crystal, symmetry, case, functional, ionization energy [eV]
ZnAcAsO (101) surface, "P4/nmm, #129", 7.6 Å film, PBEsol, 4.26
Ir2S3, Pbcn, "(010) surface, 9.0 Å film", r²SCAN, 5.43
FeYF₆, "C2/m, #12", "2D sheet, 2 layers", rVV10, 8.42
SnCdNa₂S₄ (100) surface, "I4̄, #82", 6.4 Å film, PBEsol, 6.01
Li₂BrI (110) surface, "I4̄2d, #122", 10.7 Å film, r2SCAN+D4, 6.93
V₂SrO₆ (110) surface, "C2/m, #12", 6.7 Å film, PBEsol, 6.77
Pb₃S₂I₂ (001) surface, "C2/m, #12", 16.2 Å film, HISS+SOC, 6.19
TaMoVO₆ (001) surface, "P4̄2₁m, #113", 17.1 Å film, HSE06, 4.50